Calculated properties

[DFT-PBEsol] AuHgPbP2 in Cm, -2.4% uniaxial strain along [001]: maximum distance from Pb to its first-shell neighbors = 3.713 Å, average lateral strain = 0.849 %